Within r2SCAN meta-GGA, Zr4N (space group Pm-3m) is found to have an interband ε2 (3 eV) of 17 and an interband ε2 (5 eV) of 7.9.

Within r2SCAN meta-GGA, YbNb(BO3)2 (space group R-3) is found to have an interband ε2 (0.5 eV) of 3.6, an interband ε2 (0.75 eV) of 0.86, an interband ε2 (1 eV) of 1.2, an interband ε2 (1.25 eV) of 0.24, an interband ε2 (1.5 eV) of 0.28 and an interband ε2 (2 eV) of 0.09.

Within r2SCAN meta-GGA, Zr3Tc (space group Immm) is found to have an interband ε2 (0.5 eV) of 54, an interband ε2 (0.75 eV) of 42, an interband ε2 (1 eV) of 33, an interband ε2 (1.25 eV) of 29, an interband ε2 (1.5 eV) of 24 and an interband ε2 (2 eV) of 23.

Within r2SCAN meta-GGA, Hf2TiIrAu2Al3 (space group Amm2) is found to have an interband ε2 (3 eV) of 12 and an interband ε2 (5 eV) of 8.9.

FeRuIrGe (space group F-43m) was studied in r2SCAN meta-GGA, where its interband ε2 (3 eV) equals 21 and its interband ε2 (5 eV) equals 10.

Co3Ge2 (space group P-6m2) was studied in r2SCAN meta-GGA, where its interband ε2 (3 eV) equals 13 and its interband ε2 (5 eV) equals 13.

Ba3In2Sb4 (space group C2/m) was studied in r2SCAN+rVV10, where its interband ε2 (0.5 eV) equals 2.1, its interband ε2 (0.75 eV) equals 2.4, its interband ε2 (1 eV) equals 2.6, its interband ε2 (1.25 eV) equals 4.9, its interband ε2 (1.5 eV) equals 9.3 and its interband ε2 (2 eV) equals 15.

Within r2SCAN meta-GGA, Ca2Pd2Au15 (space group R-3m) is found to have an interband ε2 (3 eV) of 9.5 and an interband ε2 (5 eV) of 4.4.

ordered W0.25Mo0.75TeS (space group P-6m2) was studied in r2SCAN+rVV10, where its interband ε2 (0.5 eV) equals 0.06, its interband ε2 (0.75 eV) equals 0.15, its interband ε2 (1 eV) equals 0.39, its interband ε2 (1.25 eV) equals 4.9, its interband ε2 (1.5 eV) equals 6.6 and its interband ε2 (2 eV) equals 13.

Within r2SCAN meta-GGA, V2CoB2 (space group P4/mbm) is found to have an interband ε2 (0.5 eV) of 45, an interband ε2 (0.75 eV) of 36, an interband ε2 (1 eV) of 30, an interband ε2 (1.25 eV) of 32, an interband ε2 (1.5 eV) of 32 and an interband ε2 (2 eV) of 25.

Within r2SCAN meta-GGA, Sc3NiPd2Ga3 (space group P-62m) is found to have an interband ε2 (0.5 eV) of 30, an interband ε2 (0.75 eV) of 28, an interband ε2 (1 eV) of 32, an interband ε2 (1.25 eV) of 38, an interband ε2 (1.5 eV) of 22 and an interband ε2 (2 eV) of 24.

Within r2SCAN meta-GGA, Sc3Zr3PdTe2 (space group P-62m) is found to have an interband ε2 (0.5 eV) of 25, an interband ε2 (0.75 eV) of 30, an interband ε2 (1 eV) of 29, an interband ε2 (1.25 eV) of 30, an interband ε2 (1.5 eV) of 32 and an interband ε2 (2 eV) of 21.